Relaxed structures from a DFT study of interstitial O near the interface of SiO2 on 4H-SiC(11-20)

They can include metastable forms and reference structures, such as a clean host or a free molecule. Learned potentials proposed many of the starting structures, and made any amorphous part.

A periodic cell (C80H4O58Si106, charge +2), relaxed in HSE06:
248
Lattice="10.6618 0 0 0 10.0772 0 0.455 0.5969 26.1351" pbc="T T T"
C 8.123 2.132 0.52
Si 2.827 0.174 0.579
C 2.848 2.095 0.57
Si 6.361 7.638 0.649
C 6.442 9.536 0.59
Si 8.138 0.232 0.693
Si 1.048 2.664 0.734
Si 6.351 2.746 0.749
Si 4.592 5.208 0.706
C 4.571 7.094 0.655
C 10.072 7.243 0.737
C 1.101 9.531 0.688
C 0.954 4.558 0.772
C 6.354 4.614 0.814
Si 9.94 5.375 0.775
Si 1.195 7.69 0.877
Si 0.144 0.203 2.123
Si 5.481 0.168 2.125
Si 9.036 2.75 2.11
C 0.14 2.084 2.235
C 5.481 2.055 2.245
Si 3.721 2.69 2.152
C 3.701 4.573 2.233
C 7.288 7.125 2.218
Si 3.741 7.734 2.229
Si 9.061 7.791 2.214
C 3.706 9.637 2.159
C 9.041 9.68 2.215
C 9.043 4.639 2.265
Si 1.933 5.191 2.267
Si 7.265 5.242 2.294
C 2.003 7.06 2.378
Si 2.844 0.2 3.684
Si 8.145 0.21 3.725
C 2.812 2.088 3.722
C 8.149 2.1 3.705
Si 1.039 2.726 3.743
C 1.066 9.632 3.653
C 6.395 9.626 3.697
Si 6.367 2.703 3.757
C 1.032 4.602 3.809
C 6.36 4.591 3.806
Si 4.593 5.223 3.76
Si 9.916 5.23 3.793
C 4.621 7.121 3.771
C 9.926 7.133 3.782
Si 1.035 7.743 3.801
Si 6.398 7.743 3.75
Si 10.748 0.28 5.052
Si 5.536 0.185 5.242
C 3.772 9.63 5.216
C 0.132 2.129 5.28
C 5.484 2.076 5.299
Si 3.716 2.724 5.251
Si 8.998 2.716 5.269
C 3.697 4.609 5.308
C 9.014 4.587 5.32
Si 1.92 5.203 5.332
Si 7.239 5.22 5.329
C 7.262 7.119 5.311
Si 3.73 7.74 5.305
Si 9.034 7.732 5.306
C 9.048 9.634 5.302
C 1.909 7.168 5.381
C 1.272 9.921 6.407
Si 8.139 0.182 6.845
Si 3.042 0.269 6.757
C 2.836 2.124 6.814
C 8.135 2.068 6.828
Si 1.028 2.675 6.848
C 4.587 7.107 6.844
Si 6.367 7.727 6.846
C 6.366 9.62 6.824
Si 6.352 2.689 6.85
C 1.02 4.573 6.883
C 6.356 4.577 6.865
Si 4.586 5.21 6.858
Si 9.871 5.156 6.87
C 9.864 7.051 6.873
Si 0.985 7.402 6.961
O 0.73 9.211 7.379
C 10.794 2.001 8.394
C 5.466 2.053 8.391
Si 3.703 2.692 8.397
Si 8.992 2.666 8.393
C 9.013 4.546 8.408
C 3.702 4.566 8.397
Si 7.231 5.19 8.411
C 7.229 7.086 8.392
Si 3.698 7.708 8.38
Si 8.989 7.692 8.428
C 3.662 9.608 8.355
C 8.946 9.594 8.428
Si 5.472 10.239 8.385
Si 1.927 5.144 8.452
C 1.929 7.038 8.462
Si 10.629 10.243 8.675
C 2.786 2.046 9.901
C 8.11 2.045 9.934
C 6.351 4.563 9.944
Si 9.903 5.179 9.947
C 4.574 7.089 9.908
C 9.908 7.079 9.939
Si 6.348 7.707 9.938
C 6.308 9.598 9.934
Si 2.781 10.238 9.931
Si 1.015 2.659 9.982
Si 6.335 2.676 9.956
C 1.015 4.538 9.962
Si 4.58 5.194 9.95
Si 1.015 7.687 9.994
C 0.999 9.591 10.02
Si 8.063 10.232 9.976
C 5.434 2.05 11.487
C 10.76 2.057 11.527
Si 3.661 2.665 11.455
Si 8.988 2.674 11.489
C 3.687 4.546 11.47
C 9.022 4.56 11.469
Si 1.921 5.181 11.512
Si 7.245 5.19 11.486
C 1.917 7.075 11.492
C 7.264 7.087 11.453
Si 3.69 7.695 11.452
Si 9.032 7.713 11.492
C 3.654 9.585 11.458
C 8.984 9.603 11.481
Si 5.416 10.236 11.48
Si 10.758 10.24 11.563
C 2.72 2.017 12.918
C 4.635 7.019 12.909
C 8.071 2.03 13.007
C 6.366 4.554 13.027
Si 4.586 5.142 13.027
Si 9.938 5.213 12.994
C 9.94 7.096 13.019
Si 6.367 7.723 12.975
C 6.282 9.614 12.999
Si 2.749 10.216 13.011
Si 8.059 10.211 13.022
Si 1.005 2.707 13.091
Si 6.317 2.671 13.056
C 1.067 4.601 13.068
Si 1.06 7.721 13.053
C 0.985 9.598 13.057
Si 3.556 2.579 14.45
Si 3.845 7.667 14.416
Si 8.964 2.716 14.463
C 9.022 4.594 14.489
Si 7.273 5.285 14.513
C 7.246 7.145 14.511
C 3.698 9.508 14.498
C 8.969 9.541 14.492
C 5.342 2.026 14.576
C 10.71 2.022 14.611
C 3.711 4.48 14.597
Si 1.983 5.31 14.625
C 2.064 7.189 14.553
Si 9.003 7.683 14.551
Si 5.425 10.207 14.599
Si 10.678 10.202 14.559
H 8.473 9.911 15.397
H 2.85 2.061 15.636
O 4.747 7.252 15.74
O 0.944 5.04 15.837
O 3.032 9.471 15.794
O 6.187 9.451 15.836
O 5.451 2.674 15.869
O 6.416 4.987 15.862
Si 10.002 5.297 15.934
O 9.687 6.904 15.86
O 0.539 9.441 15.896
O 8.443 2.321 15.976
O 0.321 2.43 15.988
Si 4.974 4.263 16.008
Si 6.281 7.807 15.992
Si 1.77 8.392 15.99
Si 9.673 2.792 16.959
O 9.582 4.409 17.227
O 4.337 4.593 17.432
O 6.934 7.478 17.434
O 1.66 7.589 17.365
O 9.693 2.05 18.349
Si 7.155 8.12 18.924
Si 4.538 4.273 18.998
Si 1.715 7.789 18.969
O 8.594 8.871 18.97
O 5.84 9.041 19.14
O 3.29 8.032 19.235
O 4.013 2.798 19.29
O 0.612 8.915 19.343
O 6.103 4.341 19.362
O 3.705 10.425 19.629
Si 9.31 2.106 19.916
O 3.712 5.306 19.891
O 1.377 6.476 19.857
Si 4.397 9.017 19.861
Si 9.82 9.205 19.996
O 7.763 2.467 20.125
Si 3.305 1.74 20.249
O 7.195 7.085 20.152
O 1.718 2.002 20.253
O 9.665 0.653 20.47
Si 6.878 3.706 20.633
O 10.164 3.192 20.742
Si 2.447 5.703 20.804
Si 0.99 2.981 21.306
O 7.744 4.868 21.326
O 1.729 4.407 21.423
O 9.719 8.396 21.383
O 4.597 8.642 21.419
Si 7.176 6.348 21.587
O 5.824 3.245 21.745
O 3.727 1.786 21.806
O 3.019 6.604 22.027
O 5.66 6.35 22.164
Si 4.412 7.356 22.374
Si 5.014 2.215 22.654
O 8.101 7.005 22.742
O 1.022 2.304 22.791
Si 8.99 8.347 22.808
O 5.917 0.937 22.992
O 8.014 9.582 23.151
Si 7.211 0.673 23.91
O 8.103 2.029 23.943
O 4.421 7.874 23.908
O 4.558 2.914 24.032
O 10.136 8.265 23.962
O 10.063 3.791 24.063
Si 0.875 3.141 24.152
O 2.235 4.034 24.359
O 7.609 4.565 24.449
Si 8.666 3.314 24.735
Si 3.662 3.684 25.1
Si 3.982 8.353 25.361
Si 10.33 8.983 25.377
O 6.509 10.486 25.383
O 4.335 5.106 25.537
Si 7.789 5.806 25.498
O 7.469 7.425 25.474
O 1.014 9.938 25.485
O 3.899 9.99 25.464
O 9.2 10.131 25.535
O 0.781 2.46 25.631
H 6.026 2.894 25.731
O 9.394 5.664 25.689
O 2.503 7.74 25.722
H 1.931 5.556 26.035

A periodic cell (C80H4O58Si106, charge +1, net moment 1 μB), relaxed in HSE06:
248
Lattice="10.6618 0 0 0 10.0772 0 0.455 0.5969 26.1351" pbc="T T T"
C 8.124 2.147 0.519
Si 2.825 0.182 0.608
C 2.847 2.104 0.583
C 4.575 7.104 0.645
Si 6.364 7.65 0.646
C 6.442 9.55 0.592
Si 8.143 0.246 0.686
Si 4.593 5.216 0.717
C 10.078 7.251 0.688
C 1.102 9.544 0.729
Si 1.047 2.666 0.759
Si 6.351 2.755 0.763
C 0.957 4.561 0.779
C 6.356 4.624 0.823
Si 9.946 5.383 0.778
Si 1.2 7.7 0.858
Si 5.472 0.177 2.139
Si 9.043 2.766 2.117
Si 0.151 0.204 2.197
Si 3.718 2.694 2.175
C 3.706 4.579 2.241
C 7.302 7.138 2.204
Si 3.75 7.742 2.226
Si 9.073 7.806 2.154
C 3.699 9.644 2.183
C 9.038 9.695 2.199
C 0.14 2.088 2.255
C 5.482 2.065 2.253
C 9.05 4.653 2.273
Si 1.935 5.193 2.279
Si 7.272 5.254 2.304
C 2.016 7.062 2.342
Si 2.831 0.195 3.731
Si 8.138 0.258 3.705
C 2.814 2.087 3.735
C 8.147 2.137 3.698
C 4.66 7.125 3.749
C 9.949 7.149 3.68
Si 6.413 7.761 3.738
C 1.056 9.639 3.742
C 6.384 9.645 3.706
Si 1.034 2.712 3.78
Si 6.365 2.715 3.772
C 1.035 4.597 3.817
C 6.37 4.604 3.819
Si 4.598 5.226 3.776
Si 9.934 5.248 3.802
Si 1.077 7.752 3.778
Si 9.013 7.857 5.108
C 9.023 9.71 5.234
Si 0.166 0.207 5.274
Si 5.494 0.186 5.266
C 0.147 2.088 5.313
C 5.486 2.077 5.309
Si 3.707 2.708 5.281
Si 9.027 2.686 5.28
C 3.699 4.595 5.317
Si 1.926 5.229 5.332
Si 7.256 5.228 5.343
C 2.016 7.124 5.285
C 7.295 7.131 5.31
Si 3.771 7.747 5.274
C 3.725 9.638 5.278
C 9.034 4.6 5.352
C 10.157 7.424 6.451
Si 2.853 0.212 6.823
C 8.139 2.044 6.839
C 2.823 2.094 6.828
C 4.606 7.106 6.838
Si 1.23 7.837 6.792
C 6.366 9.612 6.827
C 1.087 9.69 6.822
Si 8.138 10.226 6.813
Si 1.034 2.669 6.862
Si 6.359 2.68 6.856
C 1.011 4.585 6.882
C 6.361 4.577 6.872
Si 4.584 5.21 6.857
Si 6.378 7.73 6.85
Si 9.86 4.947 6.962
O 9.594 6.602 7.401
C 10.787 2.031 8.404
C 5.464 2.054 8.394
Si 8.993 2.595 8.427
Si 3.688 2.688 8.383
C 3.685 4.577 8.395
Si 1.908 5.205 8.414
Si 7.213 5.156 8.435
C 1.906 7.108 8.381
C 7.188 7.066 8.435
Si 3.706 7.721 8.379
C 9.034 9.53 8.353
C 3.695 9.61 8.372
Si 0.156 10.214 8.381
Si 5.47 10.235 8.379
C 8.973 4.452 8.481
Si 8.895 7.679 8.623
C 2.784 2.042 9.901
C 8.103 1.992 9.95
C 1.021 4.557 9.949
Si 4.564 5.181 9.948
C 4.556 7.075 9.918
Si 1.021 7.711 9.942
C 1.01 9.596 9.931
C 6.333 9.585 9.925
Si 2.792 10.225 9.919
Si 8.111 10.19 9.941
Si 6.331 2.649 9.957
Si 1.008 2.661 9.957
C 6.337 4.539 9.963
Si 9.901 5.147 9.977
C 9.908 7.057 10.007
Si 6.312 7.701 9.963
Si 3.654 2.655 11.446
Si 3.678 7.69 11.449
C 5.429 2.037 11.492
C 10.763 2.052 11.513
Si 8.988 2.645 11.488
C 3.678 4.537 11.474
C 9.012 4.535 11.491
Si 1.914 5.184 11.497
Si 7.237 5.174 11.495
C 1.907 7.078 11.467
C 7.261 7.074 11.467
Si 9.033 7.7 11.536
C 3.664 9.579 11.458
C 8.999 9.582 11.47
Si 5.428 10.226 11.469
Si 10.774 10.23 11.482
C 2.718 2.008 12.916
C 4.631 7.009 12.909
C 8.067 2.014 13.012
C 6.359 4.541 13.038
Si 4.579 5.131 13.023
Si 9.933 5.196 13.005
C 9.94 7.079 13.049
Si 1.057 7.716 13.03
Si 6.363 7.711 12.979
C 0.983 9.592 13.011
C 6.288 9.601 12.995
Si 2.75 10.208 12.996
Si 8.065 10.198 13.005
Si 1.002 2.696 13.073
Si 6.313 2.658 13.054
C 1.064 4.593 13.061
Si 3.551 2.569 14.444
Si 3.842 7.659 14.409
Si 8.961 2.702 14.462
C 9.016 4.582 14.502
Si 7.267 5.275 14.518
C 7.243 7.135 14.519
C 2.062 7.182 14.539
C 3.696 9.5 14.489
C 8.97 9.53 14.48
Si 10.68 10.193 14.517
C 5.337 2.017 14.575
C 10.708 2.013 14.598
C 3.705 4.471 14.597
Si 1.977 5.302 14.612
Si 9.002 7.674 14.566
Si 5.425 10.198 14.588
H 8.481 9.919 15.381
H 2.852 2.053 15.636
O 4.741 7.246 15.741
O 0.941 5.04 15.832
O 6.182 9.444 15.833
O 3.039 9.459 15.793
O 5.452 2.667 15.868
O 6.409 4.982 15.871
Si 9.998 5.289 15.938
O 9.673 6.894 15.884
O 0.544 9.437 15.859
O 8.45 2.306 15.981
O 0.327 2.415 15.979
Si 4.967 4.255 16.002
Si 6.274 7.801 15.989
Si 1.77 8.386 15.97
Si 9.686 2.779 16.952
O 9.594 4.394 17.232
O 4.332 4.588 17.429
O 6.924 7.479 17.436
O 1.649 7.596 17.356
O 9.708 2.045 18.35
Si 7.151 8.133 18.917
Si 4.536 4.29 18.997
Si 1.71 7.808 18.956
O 8.589 8.889 18.956
O 5.838 9.058 19.132
O 3.285 8.06 19.218
O 4.009 2.82 19.308
O 0.606 8.936 19.328
O 6.101 4.359 19.363
O 3.71 10.448 19.63
Si 9.314 2.12 19.913
O 3.712 5.335 19.879
O 1.379 6.502 19.857
Si 4.395 9.035 19.852
Si 9.814 9.222 19.984
O 7.768 2.492 20.114
O 7.196 7.105 20.151
Si 3.307 1.756 20.263
O 1.719 2.01 20.267
O 9.656 0.665 20.471
Si 6.878 3.724 20.633
O 10.168 3.205 20.741
Si 2.45 5.725 20.799
Si 0.992 2.997 21.315
O 7.744 4.888 21.322
O 1.732 4.425 21.411
O 9.715 8.405 21.364
O 4.595 8.655 21.406
Si 7.18 6.37 21.588
O 5.825 3.257 21.743
O 3.732 1.798 21.817
O 3.025 6.622 22.024
O 5.663 6.372 22.161
Si 4.416 7.378 22.375
Si 5.02 2.231 22.666
O 8.111 7.027 22.736
O 1.025 2.325 22.799
Si 8.996 8.373 22.798
O 5.924 0.954 22.993
O 8.012 9.604 23.13
Si 7.218 0.689 23.916
O 8.104 2.049 23.942
O 4.43 7.91 23.899
O 10.158 8.315 23.932
O 4.561 2.931 24.038
O 10.063 3.802 24.061
Si 0.878 3.159 24.167
O 2.243 4.044 24.358
O 7.609 4.582 24.448
Si 8.666 3.331 24.746
Si 3.663 3.691 25.119
Si 3.987 8.375 25.361
Si 10.335 9.013 25.365
O 6.507 10.496 25.38
O 4.339 5.115 25.543
Si 7.789 5.813 25.51
O 7.476 7.433 25.47
O 0.997 9.987 25.519
O 3.901 10.011 25.48
O 9.179 10.14 25.512
O 0.779 2.481 25.641
H 6.031 2.91 25.738
O 9.393 5.656 25.697
O 2.501 7.77 25.686
H 1.938 5.556 26.043

A periodic cell (C80H4O58Si106), relaxed in HSE06:
248
Lattice="10.6618 0 0 0 10.0772 0 0.455 0.5969 26.1351" pbc="T T T"
C 8.134 2.092 0.526
Si 2.84 0.124 0.586
C 2.857 2.049 0.576
C 4.588 7.048 0.645
C 6.458 9.495 0.59
Si 8.155 0.187 0.705
Si 4.603 5.161 0.72
C 10.084 7.199 0.728
Si 6.379 7.597 0.655
C 1.112 9.486 0.673
Si 1.055 2.612 0.76
Si 6.362 2.703 0.769
C 0.964 4.504 0.774
C 6.367 4.572 0.824
Si 9.953 5.329 0.79
Si 1.211 7.642 0.864
Si 0.165 0.143 2.132
Si 5.496 0.123 2.137
Si 9.052 2.706 2.134
C 3.724 9.587 2.15
C 0.149 2.026 2.244
Si 3.728 2.638 2.175
C 3.714 4.521 2.235
C 7.307 7.085 2.213
Si 3.756 7.683 2.228
Si 9.082 7.75 2.223
C 9.056 9.637 2.212
C 5.494 2.011 2.252
C 9.057 4.598 2.272
Si 1.941 5.129 2.281
Si 7.28 5.202 2.31
C 2.02 6.996 2.344
C 1.08 9.566 3.62
Si 2.852 0.139 3.691
Si 8.175 0.178 3.743
C 2.821 2.031 3.724
C 8.163 2.07 3.718
C 6.42 9.595 3.693
Si 1.037 2.649 3.786
Si 6.38 2.663 3.777
C 1.037 4.528 3.809
C 6.377 4.553 3.813
Si 4.604 5.171 3.774
Si 9.935 5.19 3.81
C 4.651 7.067 3.751
C 9.943 7.095 3.779
Si 1.07 7.681 3.783
Si 6.416 7.711 3.751
Si 0.184 0.118 5.125
Si 5.539 0.153 5.242
C 3.806 9.578 5.197
C 0.15 2.009 5.312
C 5.489 2.046 5.307
Si 3.702 2.661 5.282
Si 9.043 2.673 5.296
C 3.708 4.548 5.311
C 9.037 4.565 5.337
Si 1.928 5.149 5.335
Si 7.258 5.196 5.339
C 1.96 7.041 5.304
C 7.273 7.095 5.311
Si 3.738 7.692 5.274
Si 9.046 7.723 5.315
C 9.054 9.614 5.302
C 1.241 9.468 6.473
Si 2.935 10.204 6.709
C 2.807 2.024 6.814
C 4.589 7.099 6.837
Si 1.063 7.651 6.816
Si 6.366 7.734 6.838
C 6.375 9.623 6.827
Si 8.158 0.19 6.855
C 8.14 2.082 6.857
Si 0.99 2.584 6.919
Si 6.353 2.686 6.855
C 1.02 4.531 6.884
C 6.354 4.578 6.869
Si 4.578 5.2 6.852
Si 9.913 5.201 6.874
C 9.922 7.111 6.866
O 0.751 0.308 7.403
C 5.446 2.073 8.396
Si 3.661 2.682 8.366
Si 8.948 2.766 8.435
C 3.676 4.578 8.389
C 8.985 4.634 8.41
Si 1.899 5.207 8.413
Si 7.219 5.241 8.403
C 1.902 7.118 8.405
C 7.235 7.13 8.388
Si 3.682 7.731 8.368
Si 9.017 7.745 8.406
C 3.659 9.619 8.355
Si 5.446 10.256 8.371
C 8.944 9.637 8.455
C 10.688 2.213 8.568
Si 10.576 0.356 8.754
C 2.749 2.09 9.907
C 6.332 4.602 9.942
Si 4.557 5.221 9.931
Si 9.893 5.243 9.942
C 4.564 7.114 9.903
C 9.899 7.133 9.944
Si 6.337 7.746 9.92
Si 1.002 7.754 9.948
C 6.287 9.634 9.939
Si 2.747 10.276 9.907
C 8.065 2.093 9.963
Si 6.301 2.712 9.953
Si 0.983 2.772 10.03
C 1.016 4.639 9.982
C 0.966 9.648 10.043
Si 8.038 10.272 9.971
Si 3.632 2.707 11.444
C 7.253 7.133 11.45
Si 3.677 7.744 11.432
C 5.404 2.095 11.495
Si 8.966 2.721 11.494
C 3.668 4.59 11.472
C 9.007 4.609 11.472
Si 7.229 5.235 11.473
Si 1.911 5.257 11.505
C 1.905 7.144 11.48
Si 9.022 7.767 11.478
C 3.635 9.634 11.454
C 8.967 9.657 11.493
Si 5.393 10.28 11.469
C 10.739 2.115 11.573
Si 10.749 10.291 11.575
C 2.7 2.065 12.925
C 4.622 7.067 12.903
C 8.049 2.079 13.024
Si 6.295 2.716 13.049
C 6.35 4.6 13.027
Si 4.571 5.189 13.012
Si 9.924 5.263 12.986
C 9.928 7.146 13.018
Si 1.048 7.776 13.035
Si 6.354 7.77 12.958
C 6.267 9.661 12.998
Si 2.733 10.263 13.001
Si 8.045 10.26 13.021
Si 0.986 2.76 13.106
C 1.056 4.658 13.072
C 0.97 9.649 13.079
Si 3.539 2.627 14.443
Si 3.831 7.714 14.401
Si 8.947 2.765 14.467
C 9.008 4.644 14.492
Si 7.257 5.334 14.502
C 2.051 7.238 14.546
C 7.233 7.193 14.503
Si 8.992 7.734 14.541
C 3.685 9.555 14.492
C 8.954 9.591 14.5
C 5.324 2.073 14.574
C 10.696 2.074 14.632
C 3.697 4.53 14.597
Si 1.966 5.361 14.616
Si 5.41 10.253 14.586
Si 10.665 10.25 14.568
H 8.455 9.955 15.405
H 2.846 2.122 15.644
O 4.731 7.302 15.737
O 0.931 5.095 15.839
O 3.013 9.524 15.789
O 6.168 9.5 15.836
O 5.451 2.724 15.866
O 6.401 5.044 15.861
Si 9.988 5.349 15.926
O 9.668 6.955 15.862
O 0.52 9.485 15.915
O 8.428 2.381 15.991
O 0.308 2.476 16.014
Si 4.963 4.309 15.992
Si 6.266 7.855 15.971
Si 1.757 8.439 15.972
Si 9.66 2.852 16.964
O 9.574 4.469 17.233
O 4.338 4.617 17.434
O 6.918 7.525 17.421
O 1.668 7.626 17.352
O 9.676 2.107 18.357
Si 7.154 8.141 18.911
Si 4.542 4.258 18.986
Si 1.729 7.79 18.952
O 8.599 8.883 18.971
O 3.309 8.013 19.232
O 5.846 9.069 19.16
O 4.03 2.773 19.264
O 0.626 8.912 19.349
O 6.105 4.32 19.36
O 3.665 10.409 19.621
O 1.389 6.468 19.829
Si 9.312 2.117 19.924
O 3.71 5.269 19.901
Si 4.394 9.019 19.862
Si 9.832 9.207 19.993
O 7.196 7.082 20.119
Si 3.308 1.739 20.239
O 1.727 2.033 20.249
O 7.76 2.452 20.154
O 9.69 0.66 20.451
Si 6.873 3.698 20.642
O 10.162 3.195 20.764
Si 2.446 5.701 20.797
Si 0.992 2.988 21.322
O 7.744 4.871 21.305
O 1.71 4.424 21.433
O 9.73 8.402 21.379
O 4.59 8.652 21.42
Si 7.175 6.352 21.559
O 3.75 1.771 21.788
O 5.82 3.249 21.756
O 3.018 6.615 22.007
O 5.654 6.35 22.118
Si 4.414 7.357 22.369
Si 5.024 2.199 22.662
O 8.099 7.006 22.707
O 1.042 2.291 22.79
Si 8.996 8.34 22.807
O 5.938 0.927 22.983
O 8.02 9.576 23.133
Si 7.224 0.658 23.921
O 8.116 2.011 23.942
O 4.441 7.849 23.9
O 4.554 2.878 24.035
O 10.137 8.239 23.954
O 10.075 3.752 24.064
Si 0.89 3.113 24.17
O 2.252 4.001 24.355
O 7.627 4.537 24.449
Si 8.681 3.285 24.762
Si 3.668 3.643 25.126
Si 3.997 8.314 25.367
Si 10.338 8.946 25.384
O 6.521 10.451 25.378
O 4.354 5.064 25.537
Si 7.802 5.764 25.52
O 7.486 7.383 25.469
O 1.024 9.897 25.463
O 3.914 9.951 25.455
O 9.207 10.097 25.527
O 0.797 2.42 25.632
H 6.045 2.866 25.737
O 9.408 5.613 25.696
O 2.514 7.702 25.691
H 1.943 5.506 26.041

A periodic cell (C80H4O58Si106, charge -1, net moment 1 μB), relaxed in HSE06:
248
Lattice="10.6618 0 0 0 10.0772 0 0.455 0.5969 26.1351" pbc="T T T"
C 8.136 2.091 0.524
Si 2.841 0.121 0.592
C 2.858 2.047 0.576
C 4.588 7.046 0.645
C 6.458 9.494 0.591
Si 8.155 0.183 0.707
Si 4.604 5.159 0.724
C 10.085 7.196 0.726
Si 6.38 7.595 0.659
C 1.112 9.484 0.678
Si 1.056 2.611 0.765
Si 6.363 2.701 0.773
C 0.965 4.503 0.775
C 6.368 4.57 0.825
Si 9.954 5.326 0.795
Si 1.212 7.64 0.869
Si 0.166 0.141 2.143
Si 5.495 0.12 2.143
Si 9.053 2.703 2.141
C 0.15 2.025 2.245
Si 3.729 2.636 2.181
C 3.715 4.519 2.235
C 7.308 7.082 2.212
Si 3.757 7.682 2.234
Si 9.083 7.747 2.228
C 3.723 9.586 2.151
C 9.056 9.634 2.208
C 5.494 2.009 2.251
C 9.058 4.596 2.272
Si 1.942 5.127 2.287
Si 7.282 5.2 2.316
C 2.021 6.995 2.344
C 1.08 9.565 3.628
Si 2.85 0.135 3.698
Si 8.177 0.174 3.746
C 2.822 2.029 3.724
C 8.164 2.066 3.715
C 6.419 9.593 3.693
Si 1.038 2.647 3.793
Si 6.382 2.66 3.781
C 1.04 4.527 3.809
C 6.379 4.549 3.812
Si 4.606 5.17 3.779
Si 9.937 5.188 3.815
C 4.652 7.065 3.751
C 9.944 7.092 3.778
Si 1.072 7.681 3.791
Si 6.417 7.709 3.758
Si 0.184 0.117 5.142
Si 5.533 0.15 5.25
C 3.799 9.576 5.198
C 0.151 2.007 5.309
C 5.49 2.043 5.304
Si 3.704 2.659 5.287
Si 9.044 2.665 5.301
C 3.71 4.546 5.309
C 9.04 4.559 5.334
Si 1.929 5.153 5.342
Si 7.263 5.192 5.343
C 1.961 7.046 5.307
C 7.276 7.09 5.308
Si 3.738 7.692 5.281
Si 9.049 7.721 5.323
C 9.057 9.61 5.29
C 1.228 9.479 6.504
Si 2.932 10.201 6.722
C 2.812 2.02 6.813
C 4.594 7.094 6.835
Si 1.06 7.657 6.829
Si 6.374 7.733 6.842
C 6.372 9.619 6.819
Si 8.161 0.166 6.854
C 8.143 2.068 6.851
Si 0.992 2.574 6.925
Si 6.359 2.677 6.857
C 1.027 4.526 6.876
C 6.358 4.571 6.867
Si 4.583 5.196 6.854
Si 9.921 5.195 6.874
C 9.929 7.098 6.858
O 0.735 0.333 7.426
C 5.452 2.066 8.392
Si 3.667 2.672 8.367
Si 8.959 2.759 8.432
C 3.682 4.569 8.386
C 8.988 4.629 8.404
Si 1.904 5.2 8.408
Si 7.223 5.236 8.403
C 1.91 7.103 8.398
C 7.236 7.118 8.387
Si 3.684 7.729 8.371
Si 9.018 7.743 8.393
C 3.674 9.614 8.35
C 8.942 9.61 8.424
Si 5.457 10.248 8.37
C 10.699 2.232 8.555
Si 10.548 0.37 8.812
C 2.757 2.074 9.903
Si 6.31 2.702 9.949
C 6.336 4.591 9.938
Si 4.563 5.216 9.927
Si 9.901 5.239 9.937
C 4.571 7.108 9.9
C 9.907 7.126 9.936
Si 1.021 7.75 9.941
Si 6.345 7.746 9.916
C 6.309 9.633 9.935
Si 2.758 10.249 9.905
C 8.071 2.088 9.955
Si 0.989 2.763 10.021
C 1.026 4.632 9.979
C 1.004 9.617 10.032
Si 8.094 10.268 9.959
Si 3.639 2.694 11.436
C 7.257 7.119 11.442
Si 3.68 7.742 11.423
C 5.412 2.086 11.491
Si 8.977 2.708 11.482
C 3.676 4.58 11.467
C 9.014 4.599 11.467
Si 1.918 5.249 11.501
Si 7.236 5.226 11.465
C 1.913 7.13 11.481
Si 9.026 7.758 11.473
C 3.652 9.628 11.457
C 8.967 9.632 11.501
Si 5.409 10.27 11.462
Si 10.739 10.284 11.519
C 10.748 2.109 11.567
C 2.707 2.056 12.92
C 4.63 7.058 12.897
Si 6.365 7.763 12.947
C 8.055 2.064 13.019
Si 6.304 2.704 13.041
C 6.358 4.589 13.023
Si 4.579 5.182 13.002
Si 9.933 5.253 12.977
C 9.937 7.133 13.015
Si 1.053 7.774 13.021
C 6.275 9.651 12.997
Si 8.055 10.238 13.016
Si 2.737 10.252 12.991
Si 0.992 2.748 13.096
C 1.064 4.646 13.07
C 0.972 9.646 13.06
Si 3.546 2.618 14.433
Si 3.838 7.707 14.39
Si 8.953 2.752 14.456
C 9.015 4.633 14.487
Si 7.265 5.325 14.493
C 2.058 7.231 14.54
C 7.241 7.184 14.498
Si 9.001 7.727 14.529
C 3.691 9.548 14.488
C 8.964 9.584 14.503
Si 10.676 10.239 14.547
C 5.33 2.064 14.568
C 10.702 2.063 14.625
C 3.704 4.522 14.59
Si 1.971 5.355 14.604
Si 5.416 10.244 14.574
H 8.475 9.948 15.412
H 2.855 2.118 15.639
O 4.737 7.293 15.732
O 0.94 5.09 15.836
O 3.027 9.512 15.792
O 6.172 9.493 15.834
O 5.461 2.717 15.863
O 6.41 5.037 15.858
Si 9.995 5.342 15.914
O 9.672 6.946 15.86
O 0.531 9.483 15.907
O 8.435 2.375 15.987
O 0.317 2.465 16.011
Si 4.971 4.301 15.977
Si 6.272 7.849 15.957
Si 1.765 8.435 15.957
Si 9.669 2.847 16.951
O 9.586 4.463 17.229
O 1.673 7.627 17.346
O 4.348 4.608 17.426
O 6.917 7.523 17.418
O 9.682 2.107 18.352
Si 1.733 7.79 18.941
Si 7.156 8.14 18.901
Si 4.55 4.257 18.975
O 8.602 8.883 18.971
O 3.312 8.011 19.234
O 5.851 9.071 19.163
O 4.041 2.773 19.268
O 6.111 4.321 19.36
O 0.631 8.911 19.35
O 3.667 10.408 19.622
O 1.395 6.468 19.822
Si 9.319 2.12 19.916
O 3.718 5.268 19.893
Si 4.397 9.018 19.86
Si 9.836 9.209 19.989
O 7.198 7.083 20.115
Si 3.315 1.74 20.24
O 7.768 2.454 20.156
O 1.734 2.034 20.25
O 9.696 0.663 20.447
Si 6.878 3.699 20.641
O 10.169 3.196 20.759
Si 2.454 5.702 20.787
Si 0.997 2.99 21.32
O 7.748 4.873 21.304
O 1.718 4.426 21.426
O 9.735 8.407 21.378
O 4.592 8.654 21.42
Si 7.178 6.356 21.555
O 3.757 1.769 21.789
O 5.824 3.25 21.756
O 3.023 6.615 22
O 5.658 6.354 22.117
Si 4.416 7.359 22.37
Si 5.029 2.201 22.665
O 8.103 7.011 22.701
O 1.046 2.296 22.789
Si 9 8.345 22.806
O 5.945 0.93 22.983
O 8.022 9.579 23.127
Si 7.23 0.66 23.925
O 8.12 2.014 23.939
O 4.437 7.851 23.899
O 4.555 2.882 24.034
O 10.14 8.243 23.953
O 10.078 3.752 24.061
Si 0.894 3.116 24.172
O 2.258 4.002 24.349
O 7.632 4.539 24.448
Si 8.684 3.286 24.768
Si 3.67 3.642 25.131
Si 3.997 8.313 25.372
Si 10.337 8.947 25.389
O 6.523 10.45 25.376
O 4.356 5.064 25.536
Si 7.803 5.762 25.526
O 7.487 7.38 25.468
O 1.02 9.9 25.467
O 3.913 9.95 25.454
O 9.201 10.095 25.52
O 0.801 2.422 25.631
H 6.049 2.869 25.736
O 9.411 5.611 25.696
O 2.512 7.704 25.689
H 1.945 5.505 26.043
